c-In$_{2}$O$_{3}$, nitrogen–titanium complex (NO–TiIn), charge +2, C1 symmetry, local vibrational mode: the 2nd highest of 2 by RPBE at r2SCAN's lattice (remark: its lab check passed, but had no case like this; may lie within the host's longitudinal optical band) → ω$_{harm}$ 651 cm^-1
hexagonal Ru (P6$_{3}$/mmc), randomly distributed substitutional In on Ru sites, 3.1 per 100 lattice sites by DFT-PBEsol → RMS atomic displacement from lattice sites 0.05 Å, largest principal strain against the perfect crystal at equal volume, in any cell, uncertain by up to 2 points 0.3 %
the reaction SiH2I2* → SiHI2* + H* on Si-terminated tetragonal MoSi2(112) precovered with 6.5 Br per nm², 1.24 nm² cell by r2SCAN+rVV10//rev-vdW-DF2 (remark: the same calculation in rev-vdW-DF2 missed its lab check on clean surfaces' barriers; the surface itself rearranges; the layer has a lower arrangement that the search missed; the layer rearranges into a higher form than its reference, and a lower one may exist) → intrinsic activation energy of the surface step, from the adsorbed reactant 1.52 eV
Ga7AlAs8 (F-43m), Bi on As's site, an ordered alloy, on the 16e site with 4 Ga neighbours at a mean 2.46 Å by r2SCAN with HSE06 band edges → stable dopant charge state q (the only one) 0.00 e